Computed values

crystal  space group  case  method  result  lab value
Ru₃O  P3̄1c, #163  -  DFT-PBE  computed band gap 0.00 eV  -
La₄B₂N₅  C2/m, #12  -0.8% axial strain in the [100] direction  DFT-PBEsol  lattice constant a 12.44 Å; lattice constant b 3.654 Å; lattice constant c 9.076 Å; density 6.729 g/cm³; mean distance to the nearest neighbour 1.933 Å; shortest distance from La to its first shell of neighbours 2.444 Å  -
chalcopyrite CuInS₂  -  -  DFT-PBE  lattice constant a 5.580 Å; lattice constant c 11.24 Å; density 4.603 g/cm³; mean distance to the nearest neighbour 2.380 Å  a = 5.528, c = 11.08 Å (chalcopyrite, 298 K), density = 4.74 g/cm³ (roquesite, X-ray density)
Cu  Fm3̄m, #225  under biaxial strain of -1% in the (001) plane  DFT-PBEsol  mean Fermi velocity 10.86 10⁵ m/s; energy relative to the unstrained cell 1.600 meV/atom  -